CrNaSSe in R3m, No. 160, (11-20) surface, 5.5 Å thick layer / LDA (remark: doubtful: it includes the strain energy of another functional's geometry) / γ_surf: 0.98 J/m2
WZ aluminum arsenide, (11-20) surface, 6.0 Å thick layer / r²SCAN+D3(BJ) / E_vac − E_VBM: 5.70 eV; vs experiment: AlAs (F-43m): ionisation energy = 6 eV
tantalum carbide, thin (11-20)-oriented layer, ca. 8 Å thick, outermost tantalum exchanged for vanadium / AM05 (remark: doubtful) / density of electronic states g(E) within roughly 0.2 eV on either side of the Fermi level: 0.391 states/eV per atom
ZrHf2S6 in R-3, No. 148 / LAK / theoretical E_gap: 1.29 eV